First-principles data

When Cu3As (tricopper arsenide) (P-3m1, no. 164) (no spin) is calculated with r2SCAN+rVV10, the calculated energy band gap is 0.00 eV.

We ran r2SCAN+rVV10 on Hf(CO3)2 (hafnium carbonate) (Pa-3, no. 205) and found that its calculated energy band gap is 4.64 eV.

When GeS2 (I-42d) is calculated with HSE06 hybrid DFT, the calculated energy band gap is 3.70 eV. Measurements on GeS2 (phase not stated) find a band gap of 3.4 eV.

We ran DD-r2SCANH with spin-orbit coupling on the lutetium zirconium oxide Lu2Zr2O7 (Amm2, no. 38) and found that its calculated energy band gap is 5.61 eV.